Simulation summary

Calculations on InSn2 in P2, monoclinic with DFT (PBEsol) yield a ⟨dNN⟩ (In site, 6-fold coordination) of 3.063 Å. With DFT (PBEsol), we obtain for YIn5N6 in P2/m a ⟨dNN⟩ (In site, 6-fold coordination) of 2.338 Å. With DFT (PBEsol), we obtain for Ge2InSbTe5 in Cm a ⟨dNN⟩ (In site, 6-fold coordination) of 2.995 Å. With PBE+D3(BJ), we obtain for AuInCl4 in C2/m a ⟨dNN⟩ (In site, 6-fold coordination) of 2.560 Å. Calculations on H3InO3 in P2_1/c, monoclinic with PBE+D3(BJ) yield a ⟨dNN⟩ (In site, 6-fold coordination) of 2.196 Å. With PBE+D3(BJ), we obtain for In4S3Te3 in C2/m, monoclinic a ⟨dNN⟩ (In site, 6-fold coordination) of 2.851 Å.